Calculations on the (10-10) surface of MgFe2 (space group P63/mmc) (12.4 Å film) with HSE06 yield a computed band-gap energy of 0.00 eV.
With PBEsol+SOC, we obtain for a GdPt₂In(101̄0) slab (space group P6₃/mmc) (7.9 Å film) a computed band-gap energy of 0.00 eV.
Calculations on an AuCu₃In(1 0 0) slab (space group Imma) (8.2 Å film) with HSE06 yield a computed band-gap energy of 0.00 eV.
With r2SCAN, we obtain for a SrCuBi(112̄0) slab (space group P6̄m2) (4.5 Å film) a computed band-gap energy of 0.34 eV.
With HSE06, we obtain for FeWO₄Cl (space group P4/nmm) (remark: not the ground state; doubtful: the k-points may have missed a band edge, or a crossing of bands) a computed band-gap energy of 3.25 eV.
Calculations on a CoAlGe(1 0 0) slab (space group P4/nmm) (11.7 Å film) with PBEsol+DMFT yield a computed band-gap energy of 0.00 eV.
With HSE06, we obtain for a Rb₂TiBr₄I₂(0 1 0) slab (space group C2/m) (7.5 Å film) a computed band-gap energy of 2.50 eV.
With r2SCAN-L, we obtain for Cs₂SiH₂F₄ (space group C2/m) a computed band-gap energy of 5.92 eV.